Computed values

| Formula | System | Method | Shortest Fe–C bond length (central atom to ligand) [Å] | Longest Fe(center)–C(ligand) distance [Å] | Smallest angle between two Fe–C bonds at the same Fe atom [deg] | θ_max(C–Fe–C) [deg] | Smallest C-Fe-C2Me2 angle [degrees] | Largest C-Fe-C2Me2 angle [degrees] |
|---|---|---|---|---|---|---|---|---|
| gaseous Fe(C2Me2)(CO)4⁺ | doublet, cation of: (2-butyne)tetracarbonyliron | ωB97X-D3(BJ) | 1.868 | 2.362 | 91 | 172 | 87 | 157 |